Calculated properties

HISS gives a Si dangling bond (backed by three Si, a centre of the Pb family) with added F near the interface of Si(110)/SiO2 system (0.8 Å into the Si from interface 2) (remark: one site in one model; shallow levels aren't counted; a lower structure may be missing) a stable charge across the gap of Si of 0.00 e.
HISS predicts that a Si dangling bond (backed by three Si, a model of the Pb1 centre) with added SH near the interface of Si(001)/Si4O5N2 system (1.1 Å into the Si from interface 2) (remark: one site in one model; shallow levels aren't counted; a lower structure may be missing) has a stable charge across the gap of Si of 0.00 e.
TASK predicts that an O vacancy near the interface of HfO2/SiO2 on Si(110) (2.9 Å into the amorphous HfO2 from interface 2, the first interface of SiO2 with HfO2, at a site bonded to 4 Hf) (remark: one site in one model; shallow levels aren't counted; the defect moves or rebonds away from this site; a lower structure may be missing) has a stable charge across the gap of Si of 2 e.